Cr<sub>2</sub>ZrO<sub>8</sub> (space group Pmn2<sub>1</sub>) was studied in DFT-r2SCAN, where its centre of the most intense infrared absorption band equals 816 cm-1, its integrated molar absorption coefficient of the strongest IR band equals 3405 km/mol, its sum of IR intensities equals 16568 km/mol and its highest polar LO phonon frequency equals 1090 cm-1.
Within r2SCAN+U and HSE06, Mg<sub>14</sub>ZnNiO<sub>16</sub> (space group Pmmm) is found to have a centre of the most intense infrared absorption band of 393 cm-1, an integrated molar absorption coefficient of the strongest IR band of 5250 km/mol, a sum of IR intensities of 19076 km/mol and a highest polar LO phonon frequency of 709 cm-1.
Within r2SCAN+rVV10 and r2SCAN, NaH<sub>6</sub>TeO<sub>6</sub>F (space group R3) is found to have a centre of the most intense infrared absorption band of 2656 cm-1, an integrated molar absorption coefficient of the strongest IR band of 9244 km/mol, a sum of IR intensities of 20818 km/mol and a highest polar LO phonon frequency of 3365 cm-1.
Within DFT-r2SCAN, SrHf<sub>4</sub>(AsO<sub>4</sub>)<sub>6</sub> (space group R-3) is found to have a centre of the most intense infrared absorption band of 805 cm-1, an integrated molar absorption coefficient of the strongest IR band of 8159 km/mol, a sum of IR intensities of 30715 km/mol and a highest polar LO phonon frequency of 1033 cm-1.
double perovskite Ba<sub>2</sub>ScSbO<sub>6</sub> was studied in DFT-r2SCAN, where its centre of the most intense infrared absorption band equals 274 cm-1, its integrated molar absorption coefficient of the strongest IR band equals 5318 km/mol, its sum of IR intensities equals 9661 km/mol and its highest polar LO phonon frequency equals 704 cm-1.
SrCa<sub>3</sub>Si<sub>2</sub> (space group Pmc2<sub>1</sub>) was studied in DFT-r2SCAN, where its centre of the most intense infrared absorption band equals 194 cm-1, its integrated molar absorption coefficient of the strongest IR band equals 929 km/mol, its sum of IR intensities equals 4172 km/mol and its highest polar LO phonon frequency equals 294 cm-1.
CrSiF<sub>6</sub> (space group P-1) was studied in r2SCAN+U and HSE06, where its centre of the most intense infrared absorption band equals 654 cm-1, its integrated molar absorption coefficient of the strongest IR band equals 779 km/mol, its sum of IR intensities equals 2929 km/mol and its highest polar LO phonon frequency equals 902 cm-1.
Within r2SCAN+rVV10 and r2SCAN, potassium phosphide (space group P6<sub>3</sub>/mmc) is found to have a centre of the most intense infrared absorption band of 173 cm-1, an integrated molar absorption coefficient of the strongest IR band of 342 km/mol, a sum of IR intensities of 833 km/mol and a highest polar LO phonon frequency of 210 cm-1.
Within DFT-r2SCAN, KNaLaTaO<sub>5</sub> (space group P4/nmm) is found to have a centre of the most intense infrared absorption band of 340 cm-1, an integrated molar absorption coefficient of the strongest IR band of 2033 km/mol, a sum of IR intensities of 5557 km/mol and a highest polar LO phonon frequency of 856 cm-1.
Sr<sub>3</sub>CaHf<sub>4</sub>O<sub>12</sub> (space group Pm) was studied in DFT-r2SCAN, where its centre of the most intense infrared absorption band equals 220 cm-1, its integrated molar absorption coefficient of the strongest IR band equals 2512 km/mol, its sum of IR intensities equals 21918 km/mol and its highest polar LO phonon frequency equals 808 cm-1.
Y<sub>3</sub>AlVS<sub>7</sub> (space group P6<sub>3</sub>) was studied in r2SCAN and HSE06, where its centre of the most intense infrared absorption band equals 259 cm-1, its integrated molar absorption coefficient of the strongest IR band equals 1131 km/mol, its sum of IR intensities equals 5717 km/mol and its highest polar LO phonon frequency equals 501 cm-1.
Within r2SCAN+rVV10 and r2SCAN, Ga<sub>3</sub>AsTe<sub>2</sub>Se (space group Cm) is found to have a centre of the most intense infrared absorption band of 272 cm-1, an integrated molar absorption coefficient of the strongest IR band of 268 km/mol, a sum of IR intensities of 1246 km/mol and a highest polar LO phonon frequency of 290 cm-1.
Within r2SCAN+rVV10 and r2SCAN, Hf<sub>3</sub>ZrS<sub>8</sub> (space group R-3m) is found to have a centre of the most intense infrared absorption band of 154 cm-1, an integrated molar absorption coefficient of the strongest IR band of 6452 km/mol, a sum of IR intensities of 8051 km/mol and a highest polar LO phonon frequency of 334 cm-1.
Within DFT-r2SCAN, calcium pyrotantalate (space group Cmc2<sub>1</sub>) is found to have a centre of the most intense infrared absorption band of 211 cm-1, an integrated molar absorption coefficient of the strongest IR band of 2202 km/mol, a sum of IR intensities of 14628 km/mol and a highest polar LO phonon frequency of 883 cm-1.
barium hexafluoropalladate (space group R-3) was studied in DFT-r2SCAN, where its centre of the most intense infrared absorption band equals 582 cm-1, its integrated molar absorption coefficient of the strongest IR band equals 729 km/mol, its sum of IR intensities equals 1525 km/mol and its highest polar LO phonon frequency equals 652 cm-1.
calcium indate (space group Pnma) was studied in DFT-r2SCAN, where its centre of the most intense infrared absorption band equals 300 cm-1, its integrated molar absorption coefficient of the strongest IR band equals 946 km/mol, its sum of IR intensities equals 4709 km/mol and its highest polar LO phonon frequency equals 660 cm-1.